[r²SCAN] Cu1 K1 Mn1 S2 (#119): density ρ = 3.61 g/cm³, cohesive energy = 3.81 eV/atom
[r²SCAN] elpasolite Cs₂KBiF₆: density ρ = 4.73 g/cm³, energy relative to competing phases = 5 meV atom⁻¹, cohesive energy = 3.83 eV/atom